Relaxed structures from a DFT study of these cases:
- a 2-atom Ir cluster on Mo(110), with half a layer of O in threefold hollows (2×1)
- a single Ir adatom on Mo(110), with half a layer of O in threefold hollows (2×1)
- a 3-atom Ir cluster on Mo(110), with half a layer of O in threefold hollows (2×1)

They can include metastable forms and reference structures, such as a clean host or a free molecule. Learned potentials proposed many of the starting structures, and made any amorphous part.

A slab (IrMo64O8), relaxed in r2SCAN+rVV10 with the first 32 atoms held:
73
Lattice="10.8912 0 0 -3.6304 10.2683 0 0 0 26.3" pbc="T T F"
Mo 0.908 1.284 2
Mo 3.63 1.284 2
Mo 6.353 1.284 2
Mo 9.076 1.284 2
Mo 0 3.851 2
Mo 2.723 3.851 2
Mo 5.446 3.851 2
Mo 8.168 3.851 2
Mo -0.908 6.418 2
Mo 1.815 6.418 2
Mo 4.538 6.418 2
Mo 7.261 6.418 2
Mo -1.815 8.985 2
Mo 0.908 8.985 2
Mo 3.63 8.985 2
Mo 6.353 8.985 2
Mo 0 0 4.223
Mo 2.723 0 4.223
Mo 5.446 0 4.223
Mo 8.168 0 4.223
Mo -0.908 2.567 4.223
Mo 1.815 2.567 4.223
Mo 4.538 2.567 4.223
Mo 7.261 2.567 4.223
Mo -1.815 5.134 4.223
Mo 0.908 5.134 4.223
Mo 3.63 5.134 4.223
Mo 6.353 5.134 4.223
Mo -2.723 7.701 4.223
Mo 0 7.701 4.223
Mo 2.723 7.701 4.223
Mo 5.446 7.701 4.223
Mo 9.065 1.295 6.445
Mo 2.704 3.86 6.446
Mo 8.166 3.862 6.441
Mo 1.793 6.44 6.443
Mo 7.242 6.432 6.418
Mo -1.82 8.965 6.427
Mo 0.87 9.009 6.448
Mo 6.326 8.993 6.437
Mo 0.9 1.29 6.475
Mo 3.627 1.293 6.462
Mo 6.343 1.299 6.5
Mo -0.016 3.87 6.463
Mo 5.455 3.887 6.457
Mo -0.914 6.421 6.485
Mo 4.522 6.434 6.483
Mo 3.598 9.005 6.472
Mo 10.846 0.008 8.55
Mo 1.819 2.546 8.602
Mo 3.551 5.216 8.641
Mo 8.976 5.168 8.627
Mo 8.049 7.769 8.605
Mo 2.598 7.857 8.628
Mo 8.158 0.009 8.726
Mo 5.34 0.094 8.712
Mo 7.22 2.596 8.657
Mo 9.934 2.601 8.712
Mo 4.46 2.732 8.682
Mo 0.93 5.105 8.692
Mo 6.368 5.145 8.684
Mo -0.008 7.674 8.696
Mo 5.44 7.675 8.688
Mo -0.949 10.231 8.732
O 9.628 0.922 9.841
O 6.775 0.965 9.847
O 0.502 3.476 9.837
O -0.519 6.032 9.797
O 4.914 6.062 9.824
O -1.496 8.604 9.827
O 4.045 8.614 9.827
O 5.925 3.571 9.857
Ir 3.593 1.33 10.476

A slab (IrMo64O8), relaxed in RPBE with the first 32 atoms held:
73
Lattice="10.8912 0 0 -3.6304 10.2683 0 0 0 26.3" pbc="T T F"
Mo 0.908 1.284 2
Mo 3.63 1.284 2
Mo 6.353 1.284 2
Mo 9.076 1.284 2
Mo 0 3.851 2
Mo 2.723 3.851 2
Mo 5.446 3.851 2
Mo 8.168 3.851 2
Mo -0.908 6.418 2
Mo 1.815 6.418 2
Mo 4.538 6.418 2
Mo 7.261 6.418 2
Mo -1.815 8.985 2
Mo 0.908 8.985 2
Mo 3.63 8.985 2
Mo 6.353 8.985 2
Mo 0 0 4.223
Mo 2.723 0 4.223
Mo 5.446 0 4.223
Mo 8.168 0 4.223
Mo -0.908 2.567 4.223
Mo 1.815 2.567 4.223
Mo 4.538 2.567 4.223
Mo 7.261 2.567 4.223
Mo -1.815 5.134 4.223
Mo 0.908 5.134 4.223
Mo 3.63 5.134 4.223
Mo 6.353 5.134 4.223
Mo -2.723 7.701 4.223
Mo 0 7.701 4.223
Mo 2.723 7.701 4.223
Mo 5.446 7.701 4.223
Mo 0.899 1.29 6.514
Mo 3.624 1.295 6.507
Mo 6.342 1.298 6.546
Mo 9.062 1.296 6.487
Mo -0.015 3.868 6.507
Mo 2.702 3.862 6.488
Mo 5.454 3.885 6.5
Mo 8.165 3.861 6.482
Mo -0.913 6.42 6.532
Mo 1.789 6.442 6.483
Mo 4.522 6.434 6.526
Mo 7.239 6.433 6.455
Mo -1.82 8.966 6.469
Mo 0.867 9.011 6.491
Mo 3.597 9.005 6.515
Mo 6.322 8.994 6.476
Mo 10.842 0.013 8.622
Mo 1.81 2.551 8.68
Mo 7.213 2.6 8.736
Mo 3.543 5.229 8.714
Mo 8.972 5.174 8.702
Mo 8.042 7.771 8.675
Mo 2.593 7.865 8.701
Mo 8.152 0.015 8.807
Mo 5.335 0.105 8.8
Mo 9.93 2.602 8.791
Mo 4.455 2.741 8.765
Mo 0.916 5.106 8.77
Mo 6.358 5.149 8.759
Mo -0.023 7.681 8.776
Mo 5.426 7.68 8.765
Mo -0.958 10.241 8.809
O -0.518 6.035 9.914
O 4.915 6.062 9.936
O -1.515 8.611 9.938
O 4.042 8.613 9.943
O 9.645 0.913 9.956
O 6.777 0.965 9.964
O 0.508 3.471 9.954
O 5.938 3.577 9.971
Ir 3.57 1.338 10.595

A slab (IrMo64O8), relaxed in PBEsol with the first 32 atoms held:
73
Lattice="10.8912 0 0 -3.6304 10.2683 0 0 0 26.3" pbc="T T F"
Mo 0.908 1.284 2
Mo 3.63 1.284 2
Mo 6.353 1.284 2
Mo 9.076 1.284 2
Mo 0 3.851 2
Mo 2.723 3.851 2
Mo 5.446 3.851 2
Mo 8.168 3.851 2
Mo -0.908 6.418 2
Mo 1.815 6.418 2
Mo 4.538 6.418 2
Mo 7.261 6.418 2
Mo -1.815 8.985 2
Mo 0.908 8.985 2
Mo 3.63 8.985 2
Mo 6.353 8.985 2
Mo 0 0 4.223
Mo 2.723 0 4.223
Mo 5.446 0 4.223
Mo 8.168 0 4.223
Mo -0.908 2.567 4.223
Mo 1.815 2.567 4.223
Mo 4.538 2.567 4.223
Mo 7.261 2.567 4.223
Mo -1.815 5.134 4.223
Mo 0.908 5.134 4.223
Mo 3.63 5.134 4.223
Mo 6.353 5.134 4.223
Mo -2.723 7.701 4.223
Mo 0 7.701 4.223
Mo 2.723 7.701 4.223
Mo 5.446 7.701 4.223
Mo 3.624 1.294 6.444
Mo 9.063 1.297 6.424
Mo -0.016 3.868 6.44
Mo 2.704 3.861 6.429
Mo 5.456 3.891 6.434
Mo 8.167 3.864 6.42
Mo 1.792 6.442 6.422
Mo 7.24 6.435 6.397
Mo -1.823 8.965 6.407
Mo 0.867 9.009 6.427
Mo 3.594 9.008 6.448
Mo 6.32 8.994 6.415
Mo 0.898 1.291 6.453
Mo 6.342 1.301 6.474
Mo -0.915 6.419 6.461
Mo 4.517 6.438 6.458
Mo 10.834 0.009 8.514
Mo 1.818 2.545 8.567
Mo 7.213 2.603 8.614
Mo 4.47 2.76 8.643
Mo 0.918 5.1 8.642
Mo 3.552 5.236 8.599
Mo 6.356 5.156 8.636
Mo 8.977 5.176 8.585
Mo -0.016 7.669 8.647
Mo 5.427 7.683 8.646
Mo 8.048 7.772 8.561
Mo 2.604 7.872 8.585
Mo 8.145 0.018 8.685
Mo 5.33 0.117 8.67
Mo 9.931 2.599 8.671
Mo -0.966 10.213 8.689
O -0.506 6.025 9.749
O 9.624 0.919 9.794
O 6.771 0.971 9.801
O 0.505 3.471 9.789
O 5.935 3.58 9.813
O 4.928 6.068 9.782
O -1.478 8.579 9.779
O 4.049 8.617 9.786
Ir 3.575 1.341 10.403

A slab (Ir2Mo64O8), relaxed in r2SCAN+rVV10 with the first 32 atoms held:
74
Lattice="10.8912 0 0 -3.6304 10.2683 0 0 0 26.3" pbc="T T F"
Mo 0.908 1.284 2
Mo 3.63 1.284 2
Mo 6.353 1.284 2
Mo 9.076 1.284 2
Mo 0 3.851 2
Mo 2.723 3.851 2
Mo 5.446 3.851 2
Mo 8.168 3.851 2
Mo -0.908 6.418 2
Mo 1.815 6.418 2
Mo 4.538 6.418 2
Mo 7.261 6.418 2
Mo -1.815 8.985 2
Mo 0.908 8.985 2
Mo 3.63 8.985 2
Mo 6.353 8.985 2
Mo 0 0 4.223
Mo 2.723 0 4.223
Mo 5.446 0 4.223
Mo 8.168 0 4.223
Mo -0.908 2.567 4.223
Mo 1.815 2.567 4.223
Mo 4.538 2.567 4.223
Mo 7.261 2.567 4.223
Mo -1.815 5.134 4.223
Mo 0.908 5.134 4.223
Mo 3.63 5.134 4.223
Mo 6.353 5.134 4.223
Mo -2.723 7.701 4.223
Mo 0 7.701 4.223
Mo 2.723 7.701 4.223
Mo 5.446 7.701 4.223
Mo 3.631 1.324 6.392
Mo 8.155 3.817 6.428
Mo 7.245 6.4 6.397
Mo 0.903 9.006 6.436
Mo 6.356 8.982 6.431
Mo 0.905 1.297 6.472
Mo 6.351 1.287 6.453
Mo 9.078 1.276 6.451
Mo 5.431 3.845 6.475
Mo -0.025 3.868 6.503
Mo 2.68 3.893 6.459
Mo -0.943 6.429 6.481
Mo 4.528 6.419 6.475
Mo 1.757 6.452 6.452
Mo -1.826 8.988 6.488
Mo 3.628 8.998 6.497
Mo 2.752 0.181 8.568
Mo 4.47 2.651 8.625
Mo 6.295 5.096 8.641
Mo 8.875 5.067 8.646
Mo 3.458 5.273 8.65
Mo 8.076 7.584 8.629
Mo 5.339 0.16 8.663
Mo 7.252 2.499 8.723
Mo 9.942 2.547 8.67
Mo 1.817 2.629 8.682
Mo 0.824 5.202 8.745
Mo 5.46 7.647 8.67
Mo 2.658 7.748 8.651
Mo 4.591 10.217 8.696
Mo 7.235 10.237 8.697
Mo 0.029 7.847 8.787
O 0.453 3.546 9.839
O 5.813 3.494 9.819
O 4.917 6.011 9.804
O 4.122 8.584 9.817
O 1.394 0.884 9.948
O 6.849 0.888 9.864
O 8.653 3.455 9.89
O 1.438 8.779 9.861
Ir -1.834 9.039 10.399
Ir -1.21 6.543 10.504
